First-principles data

[r2SCAN+rVV10] H* on clean Rh(111), coverage 1.01 per nm²: shortest bond from adsorbate H to surface Rh = 1.83 Å